Calculated properties

Q: What does r²SCAN+rVV10 give for Bi4LaScY2 (space group P2/m, monoclinic)?
A: The bulk modulus is 59 GPa.

Task: estimate the DFT (r2SCAN) result for As3S4Sc8Se (space group R-3m, rhombohedral).
Answer: bulk modulus 96 GPa